| Crystal | System | Theory | Remark | Result |
|---|---|---|---|---|
| V_S with NH added near the interface between amorphous Al2O3 and monolayer MoS2 | distance to interface 1 = 1.5 Å, in 1L-MoS2 | r²SCAN+rVV10 | one site in one model; the passivant doesn't stay bonded at the defect; the same calculation in HSE06 missed its lab check | transition level above valence band of monolayer MoS2 (+2/+1) 0.06 eV; transition level above valence band of monolayer MoS2 (+2/0) 0.02 eV |
| O dangling bond on an O with a single Si neighbor near the interface of amorphous SiO2 on single-layer MoS2 | at a depth of 1.1 Å in amorphous SiO2 from interface 1 | HSE06+D3(BJ) | one site in one model; a metastable level; includes a wider rearrangement of the stack; the defect moves or rebonds away from this site; this method missed its lab check | transition level above valence band of monolayer MoS2 (+1/0) 0.53 eV |